Task: estimate the PBEsol result for the band of the rock of CH3 bonded to Si (mixed with the antisymmetric Si-C stretch of CH3 bonded to Si; the 2nd highest in wavenumber of 3 such; 2 modes per cell) at the reacting site after the step O-H* + SiMe3(NMe2) → O-SiMe3* + HNMe2 on α-quartz SiO<sub>2</sub>(10-10) with 7.6 vicinal silanols per nm² (A<sub>cell</sub> = 1.3 nm²) (remark: not checked against measurements; the product may have lower forms).
Answer: infrared intensity (per cell, field normal to the surface) 0.6 km/mol